DFT results

monoclinic zirconium(IV) sulfide [P21/c, monoclinic] | r2SCAN meta-GGA | energy relative to the P42/nmc phase: -175.3 meV atom⁻¹
fluorite zirconium oxide | PET-OMAD-S (machine-learned potential) | energy relative to the P42/nmc phase: 21.35 meV atom⁻¹
cubic hafnium disulphide [Fm-3m, cubic] | DFT-LDA | energy relative to the P42/nmc phase: 78.42 meV atom⁻¹
ZrSe2 [P21/c] | PW91 (remark: doubtful: it includes the strain energy of another functional's geometry) | energy relative to the P42/nmc phase: -161.8 meV atom⁻¹
HfO2 [Pca21] | DFT (PBE) (remark: doubtful: it includes the strain energy of another functional's geometry) | energy relative to the P42/nmc phase: -23.81 meV atom⁻¹
orthorhombic germanium(IV) sulfide | PBE+D3(BJ) | energy relative to the P42/nmc phase: -11.31 meV atom⁻¹
alpha-NaBH4 [F-43m] | DFT (PBE) | energy relative to the P42/nmc phase: 13.52 meV atom⁻¹